Simulation summary

| Crystal | Space group | Case | Theory | Remark | Result |
|---|---|---|---|---|---|
| aqueous cleavage of the Sn-O bond of Sn(CH3)(OH)2-OSn(OH)2CH3 (a cluster model of a tin-oxo resist) by HF with H3O⁺ | - | microsolvated by 3 additional H2O, c(preassociated etchant) = 1 mol/L, entering ligand first adds to the metal center | LC-ωPBE-D3(BJ)/SMD//B3LYP-D4 | this method missed its lab check; includes the metal's uptake of water; the metal may hold too few waters; forms with a further bridge, which can be much lower, were left out | free energy at 25 °C of the intermediate with the bond unbroken and a new non-aqua ligand on the metal centre, relative to the isolated reactants -91.5 kJ/mol; free energy of the second transition state (Sn–O bond breaking and hydrogen transfer) with respect to the isolated reactants at 25 °C -55.0 kJ/mol; G(product complex) − G(separated reactants) at 25 °C -76.8 kJ/mol |
| bare β-Si₃N₄ (0001) surface | - | Hf atom (bonded to 3 N and C, and to 3 N of the surface) of intact adsorbed HfCp(NMe2)3, at a coverage of 0.67/nm² | r²SCAN ΔSCF on r²SCAN+rVV10 geometries | not checked against measurements; the surface is metastable, as it has a lower form; partly dissociated, with a bond stretched by over 18%; at best metastable, as a reacted form is lower; less sure for a transition metal in a compound | initial-state part of the Hf 4f7/2 shift (relative to Hf bonded to 3 N and 5 C in gaseous HfCp(NMe2)3) 3.00 eV |
| amorphous indium gallium zinc oxide with an atomic ratio of In:Ga:Zn = 2:1:1 | - | O atom (bonded to 2 In and 2 Zn; 3.09 Å from the defect) at an O vacancy holding one H (charge -1; as H on metal; the missing O was bonded to 2 In and 1 Ga; nearest metals In at 2.0 Å, In at 2.1 Å, Ga at 2.1 Å, Zn at 2.7 Å and Zn at 3.2 Å) | r2SCAN | not checked against measurements; a learned potential made the glass; it may ionize in a larger cell; metals trap two of the electrons, and in HSE06 such forms are almost never as stable as charge +1; without the cell's charged background, about 0.2 eV higher per unit of positive charge; with the core hole its sign may differ | O 1s binding energy shift in the initial-state approximation, relative to the O mean in the pristine film 0.30 eV; initial-state O 1s core-level shift (CLS) from the same atom's binding energy in the pristine structure 0.24 eV |
| cubic niobium nitride (NbN) | Fm3̄m, No. 225 | under [221] uniaxial tensile stress | r2SCAN | not checked against measurements; in r2SCAN the structure is unstable, or nearly so, even before it's strained; the functionals may not fail in the same way; earlier instabilities weren't tested | ε_eng at peak tensile stress 7.5 % |
| cubic trinickel silicide (Ni₃Si) | Pm3̄m, No. 221 | Cr_Si center, chemical potentials bounded by the elemental phases or spontaneous vacancy formation, competing compounds not considered | RPBE on r²SCAN geometries | not checked against measurements | solution energy of Cr under Ni-rich conditions, relative to bulk Cr 0.30 eV; solution energy of Cr under Si-rich conditions, relative to bulk Cr 2.00 eV |
| amorphous indium gallium zinc oxide with an atomic ratio of In:Ga:Zn = 2:1:3 | - | O atom (bonded to 4 In; 3.06 Å from the defect) at an O vacancy holding one H (charge -1; as H on metal; the missing O was bonded to 2 In and 2 Zn; nearest metals Zn at 1.7 Å, In at 1.8 Å, Zn at 2.0 Å, In at 2.4 Å and In at 3.5 Å) | LAK on r²SCAN geometries | such values missed their lab check; a learned potential made the glass; it may ionize in a larger cell; metals trap two of the electrons, and in HSE06 such forms are almost never as stable as charge +1 | electric quadrupole coupling constant C_Q of the O-17 nucleus 1.31 MHz |
| the reaction Si3H8* → SiH3SiHSiH3* + H* on Si-terminated C54-TiSi2(111) precovered with 5.9 I per nm² | - | 1.36 nm² cell | RPBE//rev-vdW-DF2 | not checked against measurements; it may split as it lands; the surface itself rearranges; the layer rearranges into a higher form than its reference, and a lower one may exist; the layer has a lower arrangement that the search missed | ΔEr (each adsorbed species calculated separately) 1.29 eV |
| cubic palladium (Pd) | Fm3̄m, No. 225 | Brᵢ center, ground-state configuration, Br adjacent to 6 Pd | r2SCAN | run without spin, though r2SCAN would give the crystal moments | q_Bader(Br) 0.08 e; bromine atomic volume V from Bader partitioning 13.3 Å³ |
| excess Sc atom in a SiC:H dielectric with 42% H | - | in charge state +3, EF = (E_VBM + E_CBM)/2, averaged over the most favourable site per cell | PBEsol on r²SCAN geometries | not checked against measurements; the glass is a bond-switching model; charge or spin leaves the guest in some cells; the glass settled further in some cells | dissolution energy relative to bulk Sc 3.83 eV; solution energy relative to a free Sc atom -0.70 eV |
| tetragonal AlTiN₂ | I4₁/amd, No. 141 | Cl bound to the Al vacancy, neighbours of Cl: 6 N, 3 Ti, 1 Al, one host Ti hopped from its site into a site of Al, vacancy creation counted, Cl from Cl₂ gas, removed Al to the pure element | r2SCAN | not checked against measurements | solution energy E_sol excluding zero-point energy 6.87 eV; ZPE-corrected solution energy 6.92 eV |
| glassy Ga₂O₃ | - | O atom (bonded to 3 Ga; 3.46 Å from the defect) at an O vacancy with one H 2.6 Å away (charge -1; as H on metal; the missing O was bonded to 4 Ga; the metals nearest to the vacant site are Ga at 1.5 Å, Ga at 1.8 Å, Ga at 2.3 Å, Ga at 2.3 Å and Ga at 3.3 Å) | HSE06 on r²SCAN geometries | such values missed their lab check; a learned potential made the glass; metals trap two of the electrons | electric quadrupole coupling constant C_Q of the O-17 nucleus 5.67 MHz |
| initially bare ZrN(100), after adsorbing 9.5 I per nm² | - | 0.84 nm² cell | rev-vdW-DF2//r²SCAN+rVV10 | - | work function 4.69 eV; Δφ vs. the unmodified surface 1.97 eV |
| Ga on As's site near the interface of Al2O3 on cation-terminated In0.5Ga0.5As(001) | - | 7.9 Å into the In0.5Ga0.5As from interface 2, the lower cation-terminated (001) face of In0.5Ga0.5As against Al2O3, at a site bonded to 2 Ga + 2 In | HSE06 | one site in one model; one charge is only metastable; not converged with the cell's size; this method missed its lab check | vertical charge transition level above the In₀.₅Ga₀.₅As VBM (charge +2 → +1) -0.09 eV; reorganization energy in the final charge state, q = +2 → +1 0.23 eV; ΔQ = (Σ mi ΔR_i²)^½ between charge states +2 and +1 3.5 amu^½ Å |
| gas-phase addition pathway from WO₂Cl₂ + H₂S to WO(OH)(SH)Cl₂ | - | - | CCSD(T)//ωB97X-D3(BJ) | not checked against measurements | enthalpy change of the reaction at 298 K -2.2 kJ/mol |
| 3C-SiC | F-43m | Y on Si's site, neutral, 1 unpaired electron | r2SCAN | - | Y displacement from the ideal lattice site 0.16 Å |
| Rh(111) (clean surface) | - | ordered monolayer of the alkyne C14H26 (R-C≡CH → RCC* + ½ H2, R = dodecyl), surface density 5.36 molecules per nm², 1 in each cell | optB88-vdW on rev-vdW-DF2 geometries | not checked against measurements; noisy by about 0.05 eV | Φ_bare 5.47 eV |
| substitutional Na on the W site in amorphous W₃₆Si₁₄N₅₀ | - | averaged over sites | r2SCAN | not checked against measurements; a learned potential made the glass; only 2 sites gave a value; sites were chosen for an easy hop of the host's atom | migration energy for exchange with a neighbouring W vacancy 0.94 eV |
| amorphous ternary oxide containing indium and gallium in a mole ratio of 1 to 5 | - | Ga atom (bonded to 4 O; to 5 O without the defect; 2.79 Å from the defect) at an O vacancy with one H 2.9 Å away (charge -1; as H on metal; the missing O was bonded to 4 Ga; the metals nearest to the vacant site are Ga at 1.4 Å, Ga at 1.5 Å, Ga at 2.4 Å, Ga at 3.5 Å and Ga at 3.8 Å) | HSE06 on r²SCAN geometries | such values missed their lab check; a learned potential made the glass; metals trap two of the electrons, and in HSE06 such forms are almost never as stable as charge +1 | ⁷¹Ga C_Q 15.9 MHz |
| wurtzite GaN | P63mc | Fe on Ga's site next to Li on Ga's site, charge -2, Cs symmetry, local vibrational mode: the highest of 9, mostly of atoms other than the defect's Li | r2SCAN | may lie within the host's longitudinal optical band | harmonic vibrational frequency 758 cm^-1 |
| lone Mn adatom on F/Si(111) with every first-layer Si atom bearing one F | - | - | transition-state theory on PBEsol with r²SCAN+rVV10's prefactor | the same calculation in r2SCAN+rVV10 missed its lab check on barriers; functionals disagree on its spin; an idealized termination | jump rate per path along the easiest diffusion direction at 25 °C 1.7e+09 s⁻¹; jump rate per path along the easiest diffusion direction at 100 °C 7.1e+09 s⁻¹; jump rate per path along the easiest diffusion direction at 250 °C 3.6e+10 s⁻¹; jump rate per path along the easiest diffusion direction at 400 °C 9e+10 s⁻¹ |
| orthorhombic molybdenum mononitride (MoN) | Pnma, No. 62 | Pd dissolved, chemical potentials bounded by the elemental phases or spontaneous vacancy formation, competing compounds not considered | r2SCAN | this method missed its lab check; the perfect host can distort, which makes this less sure; this route is in doubt | equilibrium activation energy for diffusion by the Mo vacancy mechanism, relative to its most stable site (Mo-rich limit) 3.23 eV; equilibrium Ea for Mo-vacancy-assisted diffusion from the ground-state site, N-rich 2.20 eV |
| ordered Hf₀.₅Zr₀.₅O₂ | Pc, No. 7 | Hᵢ-Ta_Hf complex, polar orthorhombic phase, Hf and Zr in alternate (001) planes, charge +1, spin 1/2, about C1 symmetry, nucleus: O with 1 Hf at 2.12 Å, 2 Zr at 2.15 to 2.23 Å and 1 Ta at 2.22 Å, 2.22 Å from the atom with the most spin | PBEsol on HSE06 geometries | this charge is never the stable one | isotropic hyperfine interaction with the oxygen-17 nucleus 0.81 MHz; ¹⁷O anisotropic HFCC A_aniso (A∥ = A_iso + 2A_aniso) -3.48 MHz; CQ(¹⁷O) 0.84 MHz; ∫(ρ↑ − ρ↓) dV over the atom's Voronoi cell 0.038 electrons |
| silver interstitial in amorphous Si₃N₄ | - | Fermi level in the centre of the gap | PBEsol on r²SCAN geometries | not checked against measurements; a learned potential made the glass; the guest binds to a flaw of the glass in some cells | equilibrium charge state 1 e |
| the gas-phase oxidative addition Rh(CH2CHCH2)(CO) + H2S → RhH(CH2CHCH2)(SH)(CO) | - | - | ωB97M-V//ωB97X-D3(BJ) | this method missed its lab check on transition metals' reaction enthalpies | enthalpy change of the reaction at 298 K -89.2 kJ/mol; Gibbs free energy change for the reaction at 100 °C and 1 bar -31.2 kJ/mol; Gibbs free energy change for the reaction at 200 °C and 1 bar -15.7 kJ/mol; Gibbs free energy change for the reaction at 300 °C and 1 bar -0.4 kJ/mol; Gibbs free energy change for the reaction at 400 °C and 1 bar 14.7 kJ/mol |